DFT results

At the r²SCAN with HSE06 band edges level, the Sn vacancy in orthorhombic Cu2CdSnSe2S2 in Fmm2 shows an emission FWHM at 300 K for electron capture in charge state +2 of 0.29 eV.
According to DFT-r2SCAN, the (10-11) facet of hexagonal BaPd5 in P6/mmm (top layer a half layer of Pd, then BaPd2) has an electron work function of 3.6 eV.
According to r²SCAN+rVV10 with HSE06 band edges, N at the S position in kermesite (Sb2OS2) (on the 2i (0.49, 0.31, 0.2) site) (remark: further charges may be stable) has an unpaired-spin count for q = 0 of 1 and an unpaired-spin count for q = -1 of 0.00.
According to r²SCAN+rVV10, a configurationally random alloy of Mo0.85Mn0.15Te2 in P6_3/mmc has a heat of formation of -0.3 eV per atom.